First-principles data

| compound | symmetry | method | bulk elastic modulus [GPa] | experimental value |
|---|---|---|---|---|
| Ho6MnBi2 | P-62m | r2SCAN meta-GGA | 58 | - |
| triclinic Mg$_{4}$TiV$_{3}$P$_{16}$O$_{48}$ | P-1, #2 | r2SCAN+U | 66 | - |
| tetragonal Sc$_{2}$CF | I4$_{1}$/amd, #141 | DFT (PBEsol) | 121 | - |
| Cs9PTe3 | Pm-3m | r2SCAN+rVV10 | 13 | - |
| triclinic ScSiTe$_{3}$ | P-1, #2 | r2SCAN+rVV10 | 22 | - |
| monoclinic NbOCl$_{2}$ (niobium oxydichloride) | C2, #5 | r2SCAN+D4 | 30 | - |
| triclinic Cr$_{4}$O$_{3}$(AsO$_{4}$)$_{2}$ | P-1, #2 | r2SCAN meta-GGA | 148 | - |
| monoclinic Ni$_{7}$Pd$_{2}$B$_{8}$ | C2/m, #12 | r2SCAN meta-GGA | 257 | - |
| B2 NiGa | Pm-3m, #221 | r2SCAN meta-GGA | 178 | - |
| monoclinic InGa$_{3}$Se$_{5}$ | C2, #5 | r2SCAN+rVV10 | 28 | - |
| rhombohedral CdS (cadmium(II) sulfide) | R-3, #148 | r2SCAN+rVV10 | 50 | CdS (wurtzite, P63mc): bulk modulus 62 GPa (298 K) |
| triclinic Li$_{2}$Mo$_{2}$O$_{7}$ (lithium dimolybdate) | P-1, #2 | r2SCAN+rVV10 | 44 | - |